DFT results

r²SCAN predicts that TiTaGaC (space group P6̄m2) has a Ti 3d electron count per atom (filled states) of 2.8, a mean energy of the filled titanium 3d states measured from the Fermi level of -2.68 eV, a Ta 5d electron count per atom (filled states) of 3.9, a mean energy of the filled tantalum 5d states measured from the Fermi level of -3.39 eV, a Ga 4s electron count per atom (filled states) of 1.2 and a mean energy of the filled gallium 4s states measured from the Fermi level of -6.41 eV.
r²SCAN predicts that Mg₂Pd₅Sn (space group Pbam) has a Pd 4d electron count per atom (filled states) of 9.5, a mean energy of the filled palladium 4d states measured from the Fermi level of -3.16 eV, a Sn 5s electron count per atom (filled states) of 1.4, a mean energy of the filled tin 5s states measured from the Fermi level of -8.49 eV, a Sn 5p electron count per atom (filled states) of 3.0 and a mean energy of the filled tin 5p states measured from the Fermi level of -3.95 eV.
r²SCAN gives La₂C₂F (space group C2/c) a F 2p electron count per atom (filled states) of 5.5 and a mean energy of the filled fluorine 2p states measured from the Fermi level of -7.55 eV.
r²SCAN predicts that Ca3PbS4 (space group Pmmm) has a Pb 6s electron count per atom (filled states) of 1.9, a Pb 6s-band center vs. VBM (occupied states) of -6.84 eV, a Pb 6p electron count per atom (filled states) of 1.6, a S 3p electron count per atom (filled states) of 5.2 and a S 3p-band center vs. VBM (occupied states) of -2.38 eV.
r2SCAN+rVV10 gives Ba₄AgGa₅Se₁₂ (space group P4̄) a Ga 4p electron count per atom (filled states) of 1.8, a Se 4p electron count per atom (filled states) of 4.8 and a Se 4p-band center vs. VBM (occupied states) of -2.06 eV.
r²SCAN predicts that LaNi₂Sn (space group Pmma) has a La 5d electron count per atom (filled states) of 2.3, a mean energy of the filled lanthanum 5d states measured from the Fermi level of -2.51 eV, a La 4f electron count per atom (filled states) of 0.2, a mean energy of the filled lanthanum 4f states measured from the Fermi level of -1.66 eV, a Ni 3d electron count per atom (filled states) of 8.9 and a mean energy of the filled nickel 3d states measured from the Fermi level of -1.86 eV.
r²SCAN gives KAg(NO₃)₂ (space group P2₁/c) an O 2p electron count per atom (filled states) of 4.5 and an O 2p-band center vs. VBM (occupied states) of -3.85 eV.
r²SCAN predicts that Sr₂Ru₂Ga₃ (space group C2/m) has a Ru 4d electron count per atom (filled states) of 7.7, a mean energy of the filled ruthenium 4d states measured from the Fermi level of -1.73 eV, a Ga 4s electron count per atom (filled states) of 1.2, a mean energy of the filled gallium 4s states measured from the Fermi level of -6.51 eV, a Ga 4p electron count per atom (filled states) of 2.3 and a mean energy of the filled gallium 4p states measured from the Fermi level of -2.69 eV.
r2SCAN+U gives Ag₂NiSnF₈ (space group P2/m) an Ag 4d electron count per atom (filled states) of 9.9, an Ag 4d-band center vs. VBM (occupied states) of -0.87 eV, a Ni 3d electron count per atom (filled states) of 8.1, a Ni 3d-band center vs. VBM (occupied states) of -3.20 eV, a Sn 5s electron count per atom (filled states) of 0.5 and a Sn 5s-band center vs. VBM (occupied states) of -8.55 eV.
r²SCAN predicts that Dy₄RhIn (space group F4̄3m) has a Dy 5d electron count per atom (filled states) of 2.0, a mean energy of the filled dysprosium 5d states measured from the Fermi level of -1.66 eV, a Rh 4d electron count per atom (filled states) of 8.4, a mean energy of the filled rhodium 4d states measured from the Fermi level of -2.75 eV, an In 5s electron count per atom (filled states) of 1.1 and a mean energy of the filled indium 5s states measured from the Fermi level of -5.81 eV.
r²SCAN gives Ba₂RhPt₃As₄ (space group P4̄m2) a Ba 5p electron count per atom (filled states) of 6.0, a mean energy of the filled barium 5p states measured from the Fermi level of -13.24 eV, a Rh 4d electron count per atom (filled states) of 8.5, a mean energy of the filled rhodium 4d states measured from the Fermi level of -2.29 eV, a Pt 5d electron count per atom (filled states) of 9.0 and a mean energy of the filled platinum 5d states measured from the Fermi level of -3.65 eV.
r2SCAN+rVV10 gives C₁₆H₁₇N₃O₃ (space group P1̄) a N 2p electron count per atom (filled states) of 2.7 and a N 2p-band center vs. VBM (occupied states) of -5.31 eV.